Crystal; System; Theory; Remark; Transition level ε(-1/-2) measured from the VBM [eV]; Transition level ε(-1/-2) measured down from the CBM [eV]
α-Al2O3; Pt-for-Al substitution (Pt_Al), total magnetic moment 2 μB for q = -1 and 1 μB for q = -2; HISS; "one charge is never the lowest (negative U); this method missed its lab check"; 6.85; 2.60